Calculated properties

maricite NaMnPO4 in Pnma by r2SCAN+U → ΔE_hull 9 meV per atom, density 3.59 g/cm3; vs measured: density = 3.41 g/cm³ (natrophilite, natural mineral)